{"formula": "α-cristobalite SiO2(101) with 4.9 Q³ silanols/nm²", "case": "adsorbed product of the step O-H* + AlCl3 → O-AlCl2* + HCl, at a coverage of 0.61/nm²", "xc": "r2SCAN on r2SCAN+rVV10 geometries", "remark": "the product may have lower forms", "change in the vacuum energy level from the adsorbate-free to the adsorbate-covered surface [eV]": 0.38}
{"formula": "non-crystalline Al2O3 carrying 7.2 OH per nm² of surface", "case": "intact adsorbed AlEt3, at a coverage of 0.90/nm²", "xc": "r2SCAN on r2SCAN+rVV10 geometries", "remark": "one small patch, and a learned potential made the glass; the surface is metastable, as it has a lower form", "change in the vacuum energy level from the adsorbate-free to the adsorbate-covered surface [eV]": 0.60}
{"formula": "hydrogen-passivated Si(100)-2×1 surface with a single H on every dimer atom", "case": "reacted C2H2 (inserted into a surface Si-Si bond), at a coverage of 0.85/nm²", "xc": "r2SCAN on r2SCAN+rVV10 geometries", "remark": "other products may be lower", "change in the vacuum energy level from the adsorbate-free to the adsorbate-covered surface [eV]": -0.20}
{"formula": "monoclinic HfO2(-111) hydroxylated to 2.3 bridged and 2.3 terminal OH groups/nm²", "case": "adsorbed product of the step O-H* + SiCl4 → O-SiCl3* + HCl, at a coverage of 0.76/nm²", "xc": "r2SCAN on r2SCAN+rVV10 geometries", "remark": "the product may have lower forms", "change in the vacuum energy level from the adsorbate-free to the adsorbate-covered surface [eV]": 0.79}